Q: What does PBEsol give for interstitial O at the Σ9 (221)[1-10] symmetric tilt grain boundary in CsCl-type NiAl (one solute atom per 0.74 nm²) (remark: not checked against measurements)?
A: The segregation energy from an interstitial site in bulk NiAl (negative if bound) (most stable site) is -1.84 eV.

Task: estimate the r2SCAN+rVV10 result for a top Hf atom (originally bonded to already come out onto the surface, 6.3 Å from its site, and has 6 F) carrying 3 hfac (the surface has 3 F fewer) on fluorinated monoclinic HfO2(-111), with 18.3 F per nm² (in a rebuilt form of the surface, 1.31 nm² cell) (remark: crowded by its periodic images; the surface has many rebuilt forms, and lower ones may exist; the surface is metastable, as it has a lower form).
Answer: Bader charge of the Hf atom 2.87 e, total Bader charge of the ligands -2.05 e, outward displacement of the Hf atom 0.09 Å, length of the Hf atom's shortest bond to the surface 2.20 Å and number of the Hf atom's remaining bonds to the surface 3

Q: What does rev-vdW-DF2 on r2SCAN+rVV10 geometries give for one Pd atom on free-standing monolayer 1H-MoS2 with one S vacancy in the top face, under 4% biaxial tensile strain (remark: not checked against measurements; from below, a trap on the path costs more to leave)?
A: The barrier to pass through the sheet from where it lands (from above) is 4.03 eV and the barrier to pass through the sheet from where it lands (from below) is 2.12 eV.

Q: What does DD-r2SCAN give for tellurium replacing oxygen in monoclinic O2Zr (4-coordinate O site, mean O–Zr bond length 2.21 Å, spin-only moments 1 μB (charge +3) and 0 μB (charge +2), charge +2 in a higher-lying local minimum) (remark: it has rearranged away from the named sites; one charge is never the lowest (negative U); such values missed their lab check)?
A: The relaxation energy (charge +3, from the geometry of charge +2) is 1.18 eV, the Huang Rhys factor (charge +3, from the geometry of charge +2) is 35, the effective phonon energy (charge +3, along the +3/+2 configuration coordinate) is 28 meV, the relaxation energy (charge +2, from the geometry of charge +3) is 1.36 eV, the Huang Rhys factor (charge +2, from the geometry of charge +3) is 42 and the effective phonon energy (charge +2, along the +3/+2 configuration coordinate) is 28 meV.

Task: estimate the RPBE result for Cu substituting for Co at the coincidence interface of Si-terminated CoSi2(111) with Ti(0001) (one impurity atom per 0.86 nm², near-coincidence match of 7:12 surface cells, in-plane rotation 10.9°, misfit accommodated by straining the titanium -2.2% and -2.2%) (remark: the same calculation in r2SCAN missed its lab check; an idealized interface, with no sites tried inside the Ti; the partner has distorted; the fracture surfaces are metastable; the interface was relaxed in a higher electronic state; the conductor would break within itself first).
Answer: Rice-Wang change in the work of separation per solute atom (negative if embrittling) (solute on the Ti fracture surface) 0.50 eV

Task: estimate the r2SCAN+rVV10//PBE0-D3(BJ) result for the gas-phase reaction WOBr4 → WBr4 + O (remark: not checked against measurements).
Answer: reaction enthalpy at 298 K 592.7 kJ/mol

Task: estimate the r²SCAN result for boron replacing indium in ordered In0.125Al0.875N (space group Cm, no. 8) (atomically ordered alloy).
Answer: Bader charge of the B atom (defect charge 0) 2.17 e

Q: What does r2SCAN ΔSCF on r2SCAN+rVV10 geometries give for an O atom (bonded to 2 O) of intact adsorbed O3 on bare NiSi(010), in the setting Pnma, whose b is the shortest axis (coverage 0.89 per nm²) (remark: its lab check passed, but had no case like this; the thin slab distorts; the surface is metastable, as it has a lower form; at best metastable, as a reacted form is lower)?
A: The core-level O 1s binding energy (from the Fermi level, calibrated to one measured line) is 532.72 eV.